We ran PBEsol on Ag₃NbS₂TeSe (space group Cm, #8) and found that its hole mass (harmonic mean over directions) is 0.563 m_e, its shear modulus (Hill average) is 13.85 GPa, its Young's modulus (Hill average) is 35.63 GPa, its highest zone-centre vibration of the computed cell is 387.3 cm⁻¹, its energy of mixing from Ag3NbS2Se2 and Ag3NbS2Te2 in the Cmm2 structure is -2.531 meV/atom and its Poisson's ratio (Hill average) is 0.286.

When AgC₂N₃ (silver(I) dicyanamide) (space group Cmcm, #63) is calculated with MS1 (remark: doubtful), the hole mass (harmonic mean over directions) is 1.094 m_e.

We ran r²SCAN+D4 on InAl₂P₂As (space group I4̄m2, #119) and found that its hole mass (harmonic mean over directions) is 0.285 m_e.

We ran r2SCAN on Cs2MgZnSTe2 (space group Cm) and found that its hole mass (harmonic mean over directions) is 0.689 m_e.

We ran r²SCAN+rVV10 on In₃GaAlN₅ (space group R3m, #160) and found that its hole mass (harmonic mean over directions) is 0.240 m_e.

We ran LDA on BeCdZn4S2TeSe3 (space group P1) and found that its hole mass (harmonic mean over directions) is 0.265 m_e.

We ran PBEsol on Sr₃WO₆ (tristrontium tungstate) (space group C2/m, #12) and found that its hole mass (harmonic mean over directions) is 2.478 m_e, its shear modulus (Hill average) is 36.48 GPa, its Young's modulus (Hill average) is 98.80 GPa, its highest zone-centre vibration of the computed cell is 794.6 cm⁻¹, its Poisson's ratio (Hill average) is 0.354 and its longitudinal speed of sound in a polycrystal is 5.122 km/s.

When BiAlF₆ (space group R3̄, #148) is calculated with PBEsol (remark: doubtful), the hole mass (harmonic mean over directions) is 6.002 m_e.

When Cs₂PtP₂ (space group Cmcm, #63) is calculated with PBEsol (remark: doubtful), the hole mass (harmonic mean over directions) is 0.503 m_e.

We ran r2SCAN on InB₄PSb₂As₂ (space group P1, #1) and found that its hole mass (harmonic mean over directions) is 0.234 m_e, its highest zone-centre vibration of the computed cell is 643.6 cm⁻¹ and its energy of mixing from InB4PSb4 and InB4PAs4 in the I-4 structure is 27.93 meV/atom.

We ran HISS on Fr₂MnI₆ (space group Fm3̄m, #225) (remark: doubtful) and found that its hole mass (harmonic mean over directions) is 0.811 m_e.

We ran LDA on CsMg4Bi3 (space group P4/mmm) and found that its hole mass (harmonic mean over directions) is 0.123 m_e.